Computed values

With r2SCAN+rVV10, we obtain for the band of the antisymmetric N-C stretch of CH2 bonded to C and N (mixed with the skeletal bend at CH2 bonded to two C; 2 modes per cell) at the reacting site after the step O-H* + SiMe3(NC4H8) → O-SiMe2(NC4H8)* + CH4 on amorphous SiO2 surface carrying 4.1 × 10¹⁴ OH/cm² (1.5 nm² cell) (remark: one small patch, and a learned potential made the glass; the product may have lower forms) a bond length averaged over the stretching bonds of 1.496 angstrom, a bond-parallel Cartesian force constant k∥ between the two bonded atoms of 14.0 eV/Å² and a share of the assigned vibration in the band of 22 %.

Calculations on the band of the antisymmetric C-H stretch of CH3 bonded to C (4 modes per cell) at the reacting site before the step ZnEt* → Zn* + Et* (earlier: ZnEt2 dissociates at its bond to Et) on Ru(0001) (clean) (1.0 nm² cell) with PBEsol yield a bond length averaged over the stretching bonds of 1.104 angstrom.

With PBEsol, we obtain for the band of the O-H stretch of hydrogen-bonded OH bonded to two Hf (the 2nd highest in wavenumber of 3 such; one mode per cell) at the reacting site after the step O-H* + TaCl5 → O-TaCl4* + HCl on hydroxylated (-111) face of monoclinic-phase HfO2 with singly coordinated OH at 2.3 nm⁻² and bridging OH at 2.3 nm⁻² (1.3 nm² cell) (remark: the product may have lower forms) a bond length averaged over the stretching bonds of 1.020 angstrom.

With rev-vdW-DF2, we obtain for the band of the Ge-H stretch of GeH bonded to three Si (one mode per cell) at the reacting site before the step Cl* + H* → HCl(g) (at two top atoms that face each other across a trough (Ge-Cl and Ge-H)) on otherwise H-passivated (110) surface of Si (1.3 nm² cell) a bond length averaged over the stretching bonds of 1.548 angstrom.